{"formula": "YZn", "sg": "Cmcm", "xc": "HSE06 hybrid DFT", "lowest ω_opt(Γ) (< 0 if imaginary) [cm⁻¹]": 104.6}
{"formula": "MoNbW4", "sg": "C2/m, #12", "case": "at a pressure of 4 GPa", "xc": "LAK", "electronic density of states near the Fermi level (within about 0.2 eV) [states/eV per atom]": 0.344}